PET-OMat-S+D3(BJ) (machine-learned potential) run on Rb3LuCl6 (rubidium lutetium chloride) (space group R-3) finished: mean atomic volume = 33.7 A^3/atom
hybrid DFT (HSE06) run on intermetallic Ca3Ag (space group P-6m2) (remark: without LO-TO splitting) finished: maximum zone-center phonon frequency (no LO-TO splitting) = 153 1/cm
DFT (PBEsol) run on CsMg2Cd2Bi3 (space group P4mm) finished: mean atomic volume = 32.6 A^3/atom
r2SCAN-L run on intermetallic FePd3 (space group P4/mmm) finished: mean atomic volume = 14.6 A^3/atom